Simulation summary

Ti6MoWSi8 [Cmmm] was studied in GGA-PBEsol, where its volume equals 14.2 Å³/atom.